When a Ga atom (neighbours O at 1.91, 1.92, 1.95, 1.97 and 1.99 Å; nearest metal In at 3.09 Å) in low-density amorphous InGaZnO4 (5.53 g/cm³) (defect-free, melt-quenched sample 2) is calculated with LAK ΔSCF on r2SCAN geometries (remark: not checked against measurements; a learned potential made the glass), the core-level Ga 2p binding-energy shift (relative to its element's mean in the defect-free film) is 0.06 eV.